Computed values

At the PBEsol on HSE06 geometries level, the (Au_{Si}–N_{Si}) defect complex in elemental silicon-I (charge -1, spin 1/2, about Cs symmetry, nucleus: Si with 3 Si at 2.31 to 2.34 Å and 1 Au at 2.36 Å, 2.36 Å from the atom with the most spin) (remark: rough, as it's sensitive to the k-mesh; the isotropic part lacks core polarization) shows an isotropic ²⁹Si hyperfine parameter A_iso of 11.5 MHz and a ²⁹Si anisotropic hyperfine parameter b (with A∥ = a + 2b) of 0.32 MHz.

At the PBEsol on HSE06 geometries level, interstitial C next to interstitial O in 4H-SiC (P63mc) (4H polytype, charge -1, spin 1/2, about Cs symmetry, nucleus: Si with 4 C at 1.76 to 1.89 Å, 1.76 Å from the atom with the most spin) (remark: the isotropic part lacks core polarization) shows an isotropic ²⁹Si hyperfine parameter A_iso of 20.8 MHz and a ²⁹Si anisotropic hyperfine parameter b (with A∥ = a + 2b) of 0.47 MHz.